compound & space group & case & functional & E_surf [J/m²] \\
\hline
gallium germanide (Ga8Ge) & Fmmm & (010) slab, 3 Ga termination above Ga2Ge & r2SCAN & 0.41 \\